Computed values

[r²SCAN+rVV10] amorphous SiO2 surface with 4.1 OH groups per nm², band of the symmetric C-H stretch of CH3 bonded to C (2 modes per cell) at the reacting site before the step O-H* + (O)2Hf(NEtMe)2* → (O)3Hf(NEtMe)* + HNEtMe (earlier: Hf(NEtMe)4 binds at O-H and loses NEtMe as HNEtMe, then the grafted group loses NEtMe as HNEtMe to another O-H), simulation cell of 1.5 nm² (remark: such values missed their lab check in r2SCAN+rVV10; one small patch, and a learned potential made the glass): harmonic wavenumber of the band's lowest mode = 2995 cm-1, harmonic wavenumber of the band's highest mode = 3026 cm-1